Compound  Symmetry  Case  Method  Remark  Result
θ-Al2O3  -  F_O-V_O pair, most stable configuration on the diffusion path  r²SCAN  the pair may not be bound; a rival form or path lies close; not checked against measurements  min eig(Pij), elastic dipole tensor, q = +3, EF − E_VBM = 0 (positive for expansion) -0.2 eV; middle eigenvalue of the elastic dipole tensor, charge state +3, EF at the valence band maximum (positive for lattice expansion) 5.0 eV; elastic dipole tensor, max. principal value (q = +3, EF at VBM, > 0 for expansion) 14.7 eV
W at an Ta site in a-TaC  -  average over sites  PBEsol on r2SCAN geometries  not checked against measurements; a learned potential made the glass  substitutional formation energy referenced to bulk W and bulk Ta 1.06 eV
gas-phase dissociative electron attachment e⁻ + RuCp(SiH3)(CO) → RuCp(CO) + SiH3⁻  -  -  PBE0-D3(BJ)//ωB97X-D3(BJ)  not checked against measurements  Eth (thermochemical, 0 K) 2.08 eV
gas-phase reaction Si(NHiPr)(NMe2)3 → SiH(NMe2)3 + HN=CMe2  -  -  transition-state theory on ωB97M-V//PBE0-D3(BJ)  not checked against measurements  log10(k∞/s⁻¹) at 200 °C -21.4; log10(k∞/s⁻¹) at 300 °C -15.4; log10(k∞/s⁻¹) at 400 °C -11.2
gaseous benzene (C6H6)  -  C atom (bonded to H and 2 C; one of 6 alike), molecule in isolation  RPBE ΔSCF on r2SCAN+rVV10 geometries  -  C 1s core-electron binding energy (CEBE) relative to vacuum after calibration to a single measured line 290.23 eV; C 1s XPS peak shift in binding energy, referenced to C with 4 bonded H neighbours in CH4 vapour -0.61 eV
Zn0.67Mg0.33O:Ge with compensating cation vacancies, layered hexagonal with the layers fixed flat, cation-site fractions 2.08% Ge and 2.08% vacant  -  zero stress, one Zn30Mg16GeO48 special quasirandom structure (SQS)  r2SCAN+rVV10  -  ECN of Zn 4.6; average bond distance of Zn to its bonded neighbors 2.031 Å; ECN of Mg 4.8; average bond distance of Mg to its bonded neighbors 2.026 Å; ECN of Ge 4.7; average bond distance of Ge to its bonded neighbors 1.847 Å
perovskite SrTiO3 with 4 Ca for Sr in 8 formula units  -  one quasi-random cell, (110) film clamped to the lattice of SrRuO3, space group P1  r2SCAN+rVV10  not checked against measurements; functionals give different space groups; for one orientation of the dopants  largest oxygen shift from the ideal position 0.39 Å
tmeda adsorbed on Co(0001)  -  tmeda: tetramethylethylenediamine  rev-vdW-DF2  this method missed its lab check on binding energies  ΔG of adsorption at 200 °C and a pressure of 10 Pa, harmonic adsorbate model 0.04 eV; ΔG of adsorption at 300 °C and a pressure of 10 Pa, harmonic adsorbate model 0.34 eV; ΔG of adsorption at 400 °C and a pressure of 10 Pa, harmonic adsorbate model 0.64 eV
beta-SiC  -  Ru_Si center  DD-RSH-CAM  -  photoluminescence linewidth at 300 K for recombination of a conduction-band electron with the defect in charge state +1 0.36 eV
AlBrI on Al/Sc-terminated Al3Sc(111)  -  -  rev-vdW-DF2  this method missed its lab check  formation energy (reference phases: Al(s), HBr(g), HI(g), H2(g)) -3.37 eV
the reaction Ru(EtCp)2(g) + 14 (CH3)2NNH2(g) → Ru(s) + 14 CH3NCH2(g) + 14 HCN(g) + 23 H2(g)  -  -  rev-vdW-DF2  this method missed its lab check, putting depositions too far uphill  reaction energy (electronic) 26.84 eV; Gibbs free energy of reaction at 200 °C and 1 bar partial pressure of each gas -5.07 eV; Gibbs free energy of reaction at 300 °C and 1 bar partial pressure of each gas -10.31 eV; Gibbs free energy of reaction at 400 °C and 1 bar partial pressure of each gas -15.62 eV
YAl3  P63/mmc, #194  V_Al center  GGA-PBEsol  the same calculation in r2SCAN missed its lab check on diffusion in compounds  migration barrier in the basal plane 1.85 eV; Q⊥c (formation plus migration), stoichiometric crystal at 300 °C 3.45 eV; c-axis migration barrier 0.83 eV; activation energy for diffusion along c (formation + migration), stoichiometric crystal at 300 °C 2.43 eV
NiAl(110) (clean surface)  -  intact adsorbed EtSH, 1.08 nm⁻² coverage  r2SCAN on r2SCAN+rVV10 geometries  -  work function after adsorption 3.77 eV
amorphous InGaZnO_x (In/Ga/Zn molar ratio 4/1/1)  -  In atom (bonded to 5 O and 1 H; to 6 O without the defect; 1.81 Å from the defect) at interstitial H (charge -1; as H on metal; nearest metals Zn at 1.8 Å, In at 1.8 Å, In at 2.8 Å, Ga at 2.9 Å and In at 3.0 Å)  LAK on r2SCAN geometries  such values missed their lab check, which had only other elements; a learned potential made the glass; usually not the lowest form at this charge  ¹¹⁵In quadrupolar coupling constant C_Q 235 MHz
reaction of aqueous NH3 with SiH(SiH3)2-H (a cluster model of silicon) that breaks the Si-H bond  -  3 extra explicit H2O, [etchant] = 1 M, direct route, no adduct  ωB97M-V/C-PCM//B3LYP-D4  this method missed its lab check; in ωB97M-V/SMD it lies below a neighboring minimum, so is no barrier from that side  free energy of the hydrogen-transfer transition state TS2 with respect to the isolated reactants at 25 °C 160.3 kJ mol⁻¹
a single Ru adatom on Cu(111) with Ni in a quarter of its top layer  -  -  GGA-PBEsol  the same calculation in r2SCAN+rVV10 missed its lab check on metal adatoms; the added element's arrangement is assumed  E_ads (vs. isolated atom, negative = bound) -4.365 eV
gas-phase reaction Si(CH3)3(N(CH3)2) + cyclo[NHSiH2NHSiH2] → Si(CH3)3(cyclo[NSiH2NHSiH2]) + HN(CH3)2  -  second reactant: a molecular model of a silazane ring of two Si; surface modeled: silicon nitride  PBE0-D3(BJ)//ωB97X-D3(BJ)  not checked against measurements; a structure keeps a stray imaginary mode  enthalpy of activation at 298 K (singlet pathway, from separated reactants) 98.9 kJ mol⁻¹
OH-terminated amorphous InGaZnO4 (6.9 OH nm⁻²)  -  band of the bend of OH bonded to Ga (the higher in wavenumber of 2 such; one mode per cell), in-plane cell area of 1.2 nm²  r2SCAN+rVV10  such values missed their lab check in r2SCAN+rVV10; one small patch, and a learned potential made the glass  harmonic frequency 989 cm-1; harmonic vibrational frequency upon H-to-D isotopic substitution 734 cm-1
step in which adsorbed CH3 and adsorbed O react to give adsorbed CH2 and adsorbed OH on Ir(211)  -  -  harmonic transition-state theory on optB88-vdW//rev-vdW-DF2  the same calculation in rev-vdW-DF2 missed its lab check on barriers  log10(kf/s⁻¹) at 200 °C, per site at unit coverages -1.9; log10(kf/s⁻¹) at 300 °C, per site at unit coverages 0.8; log10(kf/s⁻¹) at 400 °C, per site at unit coverages 2.7; base-10 logarithm of the per-site reverse rate constant in s⁻¹ at 300 °C and unit coverages -0.4
inward diffusion of O at the Ru/Si-terminated CsCl-type RuSi(110) surface  -  1.4 O nm⁻², initial state: lowest-energy site ≤ 2.15 Å deep, final state: lowest-energy site 2.15–4.3 Å deep  BEEF-vdW + harmonic transition-state theory on rescaled rev-vdW-DF2 geometries and vibrations  not checked against measurements  log₁₀(k/s⁻¹) at 200 °C 4.9; log₁₀(k/s⁻¹) at 300 °C 6.3; log₁₀(k/s⁻¹) at 400 °C 7.3
gas-phase reaction TeMe(NH2) → TeMe + NH2  -  -  CCSD(T)//PBE0-D3(BJ)  not checked against measurements; spin-orbit coupling is treated only roughly  bond dissociation enthalpy, ΔH_298 216.4 kJ mol⁻¹
the gas-phase dissociative electron attachment e⁻ + Nb(NtBu)F → Nb(NtBu) + F⁻  -  -  ωB97M-V//ωB97X-D3(BJ)  not checked against measurements  Eth (thermochemical, 0 K) 2.72 eV
decomposition of surface-bound SiCl3N(CH3)2 to surface-bound N(CH3)2 and SiCl3 on silicon-terminated NbSi2(10-12)  -  -  RPBE//rev-vdW-DF2  -  transition-state level on the energy profile, with the gas-phase reactant as zero 2.00 eV
O vacancy in the near-interface region of amorphous HfO2 on a single WSe2 layer  -  3-coordinated site (all Hf) in amorphous HfO2, 1.5 Å away from interface 2  TASK  one site in one model; shallow levels aren't counted; a nearby site is lower; a lower state of another sort isn't counted; a lower structure may be missing  stable charge state q for all Fermi levels in the gap of the WSe2 monolayer 2 e